Calculated properties

With HSE06+D3(BJ), we obtain for Ti3VS3Se5 (space group P3m1) (+1.5% axial strain in the [1-100] direction) a calculated band gap of 0.00 eV. With r²SCAN, we obtain for La3NiGa5 (space group P-62m) a calculated band gap of 0.00 eV. With HSE, we obtain for Si24H56BiI9N4 (space group P-1) a calculated band gap of 3.03 eV. With AM05, we obtain for Y4SnSbS2 (space group P2/m) (biaxial ε∥ = -0.8%, (010) plane) a calculated band gap of 0.00 eV.